First-principles data

Formula, Symmetry, Case, Theory, Remark, Result
tetragonal Pd₄AuZn₅ (110), P4/mmm, 4.1 Å film, r2SCAN+rVV10+SOC, doubtful: it includes the strain energy of another functional's geometry, specific surface energy 1.65 J/m^2
tetragonal SnGe₂SiSe₈, P-4, -, r²SCAN, -, cell parameter a 5.971 angstrom; unit cell dimension c 9.719 angstrom